Relaxed structures from a DFT study of N on O's site next to Si on La's site in La2O3 (P-3m1)

They can include metastable forms and reference structures, such as a clean host or a free molecule. Learned potentials proposed many of the starting structures, and made any amorphous part.

A periodic cell (La47NO71Si), relaxed in r2SCAN:
120
Lattice="0 13.632 0 11.8057 -6.816 0 0 -6.816 -12.2535" pbc="T T T"
Si 3.886 4.58 -11.624
O 7.835 -4.569 -11.351
O 11.782 -4.562 -11.42
O 3.936 -4.506 -11.425
O 7.9 2.254 -11.423
O 5.345 -8.282 -11.321
O 9.806 -7.983 -11.332
O 0.044 -4.574 -11.345
O 9.881 -1.168 -11.338
O 1.968 -1.086 -11.35
O 5.909 -1.085 -11.338
O 3.953 2.933 -11.319
N 2.427 5.42 -11.343
La 7.77 -9.136 -10.681
La 2.071 -5.805 -10.734
La 5.814 -5.746 -10.694
La 9.829 -5.692 -10.716
La 0.012 -2.278 -10.704
La 7.874 -2.279 -10.705
La 3.933 -2.248 -10.712
La 9.86 1.117 -10.716
La 1.987 1.25 -10.693
La 5.89 1.257 -10.691
La 0.162 4.517 -10.724
O 7.682 -6.931 -9.315
O 3.934 0.238 -9.331
O 0.122 6.737 -9.264
O 9.809 -10.237 -9.195
O 9.81 -3.464 -9.157
O 5.889 -3.422 -9.212
O 1.984 -3.342 -9.166
O 0.015 0.018 -9.201
O 7.859 0.027 -9.201
O 3.997 -6.436 -9.093
O 1.683 3.176 -9.076
O 6.228 3.234 -9.11
La 1.987 5.667 -7.776
La 9.818 -7.998 -7.687
La 11.783 -4.559 -7.679
La 3.946 -4.516 -7.696
La 7.864 -4.533 -7.706
La 9.876 -1.166 -7.711
La 1.925 -1.118 -7.701
La 5.948 -1.097 -7.706
La 3.911 2.3 -7.744
La 7.891 2.264 -7.679
La 5.885 5.678 -7.737
La 0.03 9.084 -7.719
O 7.881 -2.264 -7.051
O 3.949 -2.159 -7.064
O 3.933 4.555 -7.09
O 11.79 -9.092 -7.035
O 9.768 -5.752 -7.041
O 5.942 -5.689 -6.996
O 1.985 1.116 -6.979
O 5.871 1.13 -7.006
O 9.908 1.089 -7.049
O 0.016 4.568 -7.006
O 7.865 4.57 -6.982
O 1.952 7.937 -7.03
O 7.895 -4.534 -5.25
O 3.925 2.309 -5.259
O 11.803 2.273 -5.258
O 1.984 5.672 -5.264
O 9.831 -7.974 -5.21
O 3.942 -4.515 -5.211
O 11.775 -4.545 -5.192
O 1.944 -1.144 -5.226
O 5.935 -1.131 -5.234
O 9.857 -1.145 -5.233
O 7.895 2.261 -5.201
O 5.888 5.665 -5.236
La 11.794 -9.106 -4.578
La 5.93 -5.688 -4.617
La 9.827 -5.708 -4.577
La 7.898 -2.282 -4.602
La 3.939 -2.232 -4.647
La 1.974 1.149 -4.594
La 9.86 1.122 -4.588
La 5.881 1.162 -4.614
La 7.853 4.539 -4.569
La 0.028 4.554 -4.583
La 3.926 4.554 -4.593
La 1.959 7.942 -4.628
O 5.947 -3.402 -3.083
O 3.962 0.017 -3.128
O 1.986 3.421 -3.052
O 0.043 6.839 -3.054
O 3.931 6.847 -3.057
O 1.952 10.204 -3.078
O 11.793 -6.834 -3.048
O 9.777 -3.388 -2.997
O 7.865 -0.039 -3.033
O 5.89 3.376 -3.036
O 9.875 3.389 -3.025
O 7.833 6.846 -3.048
La 1.941 -1.126 -1.65
La 5.945 -1.12 -1.723
La 3.934 9.06 -1.743
La 7.87 -4.536 -1.566
La 3.944 2.29 -1.573
La 0.003 9.082 -1.571
La 9.814 -1.163 -1.523
La 0.009 2.267 -1.54
La 7.859 2.255 -1.537
La 1.968 5.709 -1.532
La 5.906 5.712 -1.525
La 9.856 5.661 -1.531
O 3.968 -2.284 -1.077
O 9.85 -5.695 -0.899
O 5.899 1.047 -0.87
O 1.972 1.097 -0.923
O 9.827 1.116 -0.896
O 0.005 4.546 -0.884
O 7.864 4.54 -0.889
O 3.941 4.572 -0.896
O 2.058 8.006 -0.861
O 5.82 8.005 -0.863
O 0.042 11.381 -0.898
O 7.788 -2.228 -0.841

A periodic cell (La47NO71Si, charge -2), relaxed in r2SCAN:
120
Lattice="0 13.632 0 11.8057 -6.816 0 0 -6.816 -12.2535" pbc="T T T"
O 4.083 -4.447 -11.463
O 5.926 -8.006 -11.403
O 11.785 -4.583 -11.387
O 9.728 -1.203 -11.44
O 1.925 -1.083 -11.431
O 3.92 2.339 -11.371
O 7.827 2.271 -11.352
O 9.891 -7.999 -11.345
O 0.297 -4.988 -11.308
O 7.858 -4.593 -11.348
O 5.863 -1.123 -11.35
O 1.724 6.169 -11.314
La 7.882 -9.102 -10.704
La 5.829 -5.719 -10.721
La 9.841 -5.724 -10.697
La 0.085 -2.367 -10.671
La 3.861 -2.294 -10.729
La 7.803 -2.319 -10.721
La 11.723 -2.276 -10.704
La 9.795 1.054 -10.696
La 1.969 1.162 -10.712
La 5.849 1.161 -10.695
La 3.893 4.652 -10.666
Si 1.158 -6.143 -10.302
O 9.953 -10.282 -9.262
N 11.634 -0.099 -9.344
O 1.974 3.522 -9.304
O 7.927 -6.866 -9.165
O 5.893 -3.414 -9.172
O 9.863 -3.434 -9.219
O 0.007 0.004 -9.173
O 7.875 0.005 -9.193
O 3.903 0.091 -9.208
O 5.87 3.409 -9.189
O 4.279 -7.061 -9.117
O 1.928 -2.951 -9.129
La 3.883 -4.547 -7.798
La 9.843 -7.957 -7.687
La 7.849 -4.562 -7.693
La 11.8 -4.533 -7.663
La 5.914 -1.168 -7.715
La 1.957 -1.08 -7.656
La 9.883 -1.132 -7.712
La 7.883 2.222 -7.678
La 3.95 2.29 -7.666
La 5.918 5.662 -7.67
La 2.007 5.769 -7.742
La 0.051 9.102 -7.718
O 7.898 -2.3 -7.064
O 11.785 -9.079 -6.97
O 9.841 -5.679 -7.017
O 5.875 -5.649 -7.03
O 3.941 -2.272 -7.044
O 5.901 1.122 -7.03
O 1.968 1.235 -7.018
O 9.869 1.153 -7.014
O 0.054 4.539 -7.035
O 3.915 4.527 -6.98
O 7.914 4.468 -7.037
O 1.988 8.019 -6.941
O 9.778 -7.967 -5.255
O 3.944 -4.522 -5.26
O 5.965 -1.179 -5.319
O 1.976 5.765 -5.289
O 7.853 -4.548 -5.227
O 1.951 -1.07 -5.156
O 9.852 -1.139 -5.245
O 7.879 2.233 -5.228
O 0 2.253 -5.184
O 3.942 2.26 -5.177
O 11.801 2.275 -5.176
O 5.924 5.685 -5.2
La 11.775 -9.067 -4.57
La 5.865 -5.665 -4.596
La 9.824 -5.705 -4.568
La 7.905 -2.272 -4.602
La 3.955 -2.242 -4.605
La 5.9 1.075 -4.564
La 9.85 1.117 -4.578
La 7.852 4.499 -4.579
La 0.06 4.562 -4.599
La 3.894 4.569 -4.57
La 2.001 7.995 -4.567
La 1.988 1.186 -4.481
O 4.19 -0.167 -3.184
O 1.942 3.678 -3.212
O 11.561 -6.921 -3.086
O 7.883 -0.062 -3.084
O 3.932 6.868 -3.092
O 5.863 -3.388 -3.019
O 9.845 -3.44 -3.031
O 11.786 -0.064 -3.01
O 5.906 3.376 -3.041
O 9.8 3.4 -3.041
O 7.866 6.816 -3.008
O 1.985 10.285 -3.04
O 2.01 1.16 -1.832
La 11.782 -4.619 -1.578
La 5.901 -1.178 -1.574
La 1.908 -1.121 -1.59
La 7.863 2.234 -1.553
La 11.783 2.266 -1.557
La 1.927 5.698 -1.583
La 5.878 5.703 -1.562
La 9.777 5.653 -1.578
La 7.857 -4.559 -1.549
La 9.871 -1.195 -1.536
La 4.008 2.31 -1.527
La 3.913 9.152 -1.541
O 3.9 4.596 -0.951
O 9.824 -5.679 -0.865
O 7.906 -2.298 -0.889
O 5.924 1.079 -0.925
O 9.832 1.093 -0.902
O 7.788 4.494 -0.904
O 11.8 4.532 -0.894
O 1.965 7.997 -0.927
O 5.866 7.969 -0.891
O 3.819 -2.183 -0.814
O 0.017 4.395 -0.826
